rev-vdW-DF2 run on reaction MoO₂Br₂* + B* → MoO₂Br* + BBr* on the Mo(110) surface (remark: this method puts whole depositions too far uphill) finished: surface reaction energy ΔE, each adsorbate in its own cell = 0.69 eV